[r2SCAN+rVV10] Be3ZnTe4 (P3m1, #156): density = 5.25 g/cm^3, ΔE vs. competing phases = 28 meV/atom, crystal binding energy relative to isolated atoms = 3.37 eV per atom